Computed values

GaGdO<sub>3</sub> (space group C2/m) by DFT-HSE06 -> formation energy per atom -2.59 eV atom⁻¹
AlMg<sub>2</sub>NbO<sub>6</sub> (space group Fm-3m) by MACE-MPA-0 (machine-learned potential) -> formation energy per atom -2.51 eV atom⁻¹
FeLa<sub>2</sub>MnO<sub>6</sub> (space group R-3) by optB86b-vdW (remark: doubtful: it includes the strain energy of another functional's geometry) -> formation energy per atom -2.79 eV atom⁻¹
Be2Pb2P3Sb (space group C2) by DFT-HSE06 -> formation energy per atom -0.01 eV atom⁻¹
Ni6AlAs (space group P4/mmm) by DFT-HSE06 (remark: doubtful: it includes the strain energy of another functional's geometry) -> formation energy per atom -0.29 eV atom⁻¹
BaIr<sub>2</sub>Pd (space group R3m) by WC (remark: doubtful: it includes the strain energy of another functional's geometry) -> formation energy per atom -0.10 eV atom⁻¹
GeO2 (space group Cc) by DFT-PBEsol -> formation energy per atom -1.64 eV atom⁻¹; vs experiment: GeO2 (amorphous): formation enthalpy = -128.3 kcal/mol (298 K, glass)
IrNiSi<sub>2</sub>Zr (space group I-4m2) by DFT-PBEsol -> formation energy per atom -0.91 eV atom⁻¹